Computed values

Ca2Rh2Ge in #15 by DFT-r2SCAN => ⟨q_Bader⟩(Ca) 1.34 e, ⟨q_Bader⟩(Rh) -1.22 e, ⟨q_Bader⟩(Ge) -0.24 e
BaCaLa2Rh in P4/mmm by DFT-r2SCAN => Im ε_inter at ħω = 3 eV 8.8, Im ε_inter at ħω = 5 eV 4.0